DFT results

added Ir atom in a-SiN:H (H content 20 at.%), cell average, taking the minimum-energy configuration from each cell | PBEsol on r²SCAN geometries (remark: not checked against measurements; the glass is a bond-switching model; inside a band) | transition level ε(3+/+) measured from the VBM: -0.12 eV
interstitial O in amorphous In-Ga-Zn oxide (In:Ga:Zn = 1:1:4), at a site where it rests at charge 0 as a peroxide ion, with O bonded to Zn at 1.94 Å, Zn at 1.94 Å, In at 2.54 Å, and O bonded to In at 2.12 Å, Zn at 2.21 Å | DFT-HSE06 (remark: a learned potential made the glass; not checked against measurements, and a related check on crystals missed; one site in one model) | transition level ε(0/2-) measured from the VBM: 1.35 eV